monoclinic AsGe₂P₃Zn₂ in C2, monoclinic, 1.5 GPa; GGA-PBE; hole mass (harmonic mean over directions): 0.169 m_e
LiAgSbNbO6 in R3; SevenNet-l3i5+D3(BJ) (machine-learned potential); formation energy: -1.74 eV per atom
rutile germanium(IV) oxide in P4₂/mnm, tetragonal, +1.6% strain applied along the [100] axis; WC; hole mass (harmonic mean over directions): 2.659 m_e; energy relative to the unstrained cell: 0.906 meV/atom; uniaxial stress, positive in tension: 1.963 GPa
orthorhombic AgPd₂Sn in Pmm2, orthorhombic; GGA-PBEsol (remark: doubtful); density of states within about 0.2 eV of the Fermi level: 0.395 states/eV per atom
monoclinic Co₃NiSi₈ in C2/m, monoclinic, (100)-plane biaxial strain: +2.4%; GGA-PBE; volume: 13.3 Å³ per atom
trigonal InNPSc in P3m1, trigonal, (0001) biaxial strain, ε∥ = +2.25%, ε⊥ = 0; GW (G0W0@PBE); calculated smallest direct gap: 1.870 eV
cobaltous chloride (CoCl₂), ultrathin sheet; PET-OMat-S (machine-learned potential); formation energy: -0.76 eV per atom
monoclinic AlBGa₂N₄ in Pm, monoclinic; GGA-PBE; hole mass (harmonic mean over directions): 0.582 m_e
tetragonal O₉Sr₃Ti₂Zr in P4/mmm, tetragonal, (001) biaxial strain, ε∥ = +3%, ε⊥ = 0; GGA-PBE; mean in-plane stress, positive in tension: 9.937 GPa
Ag3Cu3Sn2 in Pm; WC; density of states within about 0.2 eV of the Fermi level: 0.289 states/eV per atom
tetragonal O₄RuTi in P-42₁m, tetragonal, (100)-plane biaxial strain: +1%; r²SCAN; lattice constant c: 5.973 Å; density: 5.593 g/cm³; mean distance to the nearest neighbour: 1.933 Å; shortest distance from Ru to its first shell of neighbours: 1.936 Å; longest distance from Ru to its first shell of neighbours: 2.028 Å; strain normal to the (100) plane: -1.427 %
demicheleite-(Br) (BiSBr) in Pnma, -2.4% uniaxial strain along [001]; PBE+D3(BJ); electron effective mass: 0.38 electron masses